Formula, Symmetry, System, Functional, Remark, Result
N(CH3)3 adlayer on the Al-terminated γ-TiAl(110) surface, -, in-plane cell area 1.37 nm², rev-vdW-DF2, -, work function (0.7 per nm²) 3.48 eV; mean Bader charge per adsorbate (0.7 per nm²) -0.12 e; work function (1.5 per nm²) 2.90 eV; mean Bader charge per adsorbate (1.5 per nm²) -0.13 e; work function (2.2 per nm²) 2.52 eV; mean Bader charge per adsorbate (2.2 per nm²) -0.15 e
Co, Fm-3m, "free-standing 0.52 nm thick (100) film, 3 atomic layers", RPBE on rescaled PBEsol geometries, this method missed its lab check on elements' work functions, work function 4.43 eV
pseudomorphic Co on Rh(100), -, 1 monolayer, r²SCAN+rVV10, -, work function 4.27 eV; shortest distance from the first layer to substrate Rh 2.54 Å; Bader charge per atom of the first layer 0.24 e; magnitude of the top layer's Hirshfeld spin moment per atom 2.18 μB; top layer's d-band centre relative to the Fermi level -1.75 eV
"initially bare Al(111), after adsorbing 3.6 I per nm²", -, 0.83 nm² cell, r²SCAN+rVV10, this method missed its lab check on level shifts, work function 4.64 eV; change in work function from the unmodified surface 0.45 eV
one aluminum atom on a free-standing graphene sheet with a 21.8° tilt boundary of 5- and 7-membered carbon rings, -, "as-landed position, N_sheet = 96 with PBC", r²SCAN+rVV10, -, work function (on the atom's side) 4.16 eV
NH2 adlayer on the N-terminated ε-TaN(10-11) surface, -, in-plane cell area 1.12 nm², rev-vdW-DF2, -, work function (0.9 per nm²) 4.01 eV; mean Bader charge per adsorbate (0.9 per nm²) -0.55 e; work function (3.6 per nm²) 3.37 eV; mean Bader charge per adsorbate (3.6 per nm²) -0.57 e; work function (7.1 per nm²) 3.16 eV; mean Bader charge per adsorbate (7.1 per nm²) -0.53 e
rhodium aluminide, Pm-3m, "freestanding nanowire (growth direction [110], diameter 0.98 nm), 24 atoms/cell, cell formula Al12Rh12", PBEsol on rescaled r²SCAN geometries, this method missed its lab check on elements' work functions, work function 4.49 eV
W(110) + 3.5 O/nm² (adsorbed on the bare surface), -, surface area of 0.85 nm² per cell, r²SCAN+rVV10, this method missed its lab check on level shifts, work function 4.84 eV; change in work function from the unmodified surface -0.09 eV
gold, Fm-3m, "substrate-free layer, 0.44 nm thick, parallel to the (110) plane, 3-layer slab", r²SCAN, this method missed its lab check on elements' work functions, work function 5.17 eV
columbium, Im-3m, "freestanding nanowire (growth direction [111], diameter 0.57 nm), 4 atoms in one repeat length", r²SCAN, "this method missed its lab check on elements' work functions; magnetic here, unlike the bulk, perhaps spuriously", work function 3.72 eV
Ru(0001) + 15.9 F/nm² (adsorbed on the bare surface), -, surface area of 0.76 nm² per cell, RPBE//r²SCAN+rVV10, r2SCAN+rVV10 missed its lab check on level shifts, work function 7.09 eV; change in work function from the unmodified surface 2.29 eV
Al3Sc, Pm-3m, "free-standing 0.72 nm thick (110) film, 5 atomic layers, both faces Al-terminated, with 4.2 N atoms/nm² adsorbed in an ordered layer on the top face", RPBE on rescaled r²SCAN geometries, this method missed its lab check on elements' work functions, work function (mean of the top and bottom faces) 4.10 eV
SiF adsorbed on Rh(211), -, in-plane cell area 1.07 nm², rev-vdW-DF2, -, work function (0.9 per nm²) 5.40 eV; mean Bader charge per adsorbate (0.9 per nm²) 0.59 e; work function (3.7 per nm²) 5.96 eV; mean Bader charge per adsorbate (3.7 per nm²) 0.64 e; work function (5.6 per nm²) 6.16 eV; mean Bader charge per adsorbate (5.6 per nm²) 0.67 e
adlayer of NiCp on Ni/Si-terminated NiSi(010) (axes b < a < c), -, in-plane cell area 1.16 nm², rev-vdW-DF2, "a forced packing, past saturation", work function (4.3 per nm²) 4.24 eV; mean Bader charge per adsorbate (4.3 per nm²) -0.42 e
V grown pseudomorphically on Cu(110), -, 1 ML, r²SCAN+rVV10, -, work function 4.20 eV; shortest distance from the first layer to substrate Cu 2.57 Å; Bader charge per atom of the first layer 0.58 e; magnitude of the top layer's Hirshfeld spin moment per atom 2.74 μB; top layer's d-band centre relative to the Fermi level 0.65 eV
copper, Fm-3m, "substrate-free layer, 1.39 nm thick, parallel to the (110) plane, 11-layer slab", RPBE on rescaled r²SCAN geometries, this method missed its lab check on elements' work functions, work function 4.13 eV